When TaNbNiP (P21/m) is calculated with r²SCAN, the ρλ along the worst axis is 25.7 ×10⁻¹⁶ Ω m². We ran r²SCAN+rVV10 on Rb3BiPu3Se8 (C2/m) and found that its V/N is 33.2 Å3/atom.